Simulation summary

Mo3B2 (100) surface [P4/mbm, #127], 12.1 Å slab
functional: r²SCAN
electron work function: 4.47 eV

GeSiN2S [Cm]
functional: PBEsol+D3
remark: doubtful: it includes the strain energy of another functional's geometry
E_f: -0.74 eV/atom

ordered Sn0.5Si0.5O2 (110) surface [C222_1, #20], 15.3 Å slab
functional: LDA
CBM depth below vacuum: 6.32 eV

cuprite (Cu2O), (111) slab, 7.3 Å slab
functional: LDA
CBM depth below vacuum: 4.60 eV
lab value: Cu2O (cuprite, Pn-3m): electron affinity = 3.3 eV (approximate)

Pb4S2SeTe [R3m]
functional: PBE
VRH shear modulus G: 27.14 GPa
Hill-averaged Young's modulus: 68.28 GPa
C11: 81.23 GPa
C12: 25.34 GPa
C13: 35.24 GPa

ordered Al0.5Ga0.5H3 [Imma, #74]
functional: PBE
average electron effective mass: 0.38 m0

Cu3TaSe2S2 [Cmm2]
functional: WC
remark: doubtful: it includes the strain energy of another functional's geometry
ΔE_mix vs. P-43m Cu3TaS4 and P-43m Cu3TaSe4: -3.921 meV atom⁻¹

Al3In3AsP5 [Cm, #8]
functional: r²SCAN
average nearest-neighbor distance around As (CN = 4): 2.502 Å
average nearest-neighbor distance around P (CN = 4): 2.473 Å

Mo3Ta2 (010) surface [Fmmm, #69], 9.2 Å slab
functional: r²SCAN
remark: doubtful
density of states N(E) averaged over approximately E_F ± 0.2 eV: 0.705 states/eV per atom

ordered Sn0.125Si0.375Ge0.5 [P-43m, #215]
functional: LDA
B_0: 77 GPa

Mo2Hf2CN [Cmmm, #65], P atom occupying a N lattice site (P_N), substitution level 1/4
functional: PET-OMat-S (machine-learned potential)
substitutional energy: 2.86 eV

cubic Cu5Lu, neutral Cu vacancy (V_Cu) (6-fold site), Cu-rich case, periodic cell with 24 atoms
functional: PET-MAD-S 1.6 (machine-learned potential)
ΔE_f: 1.09 eV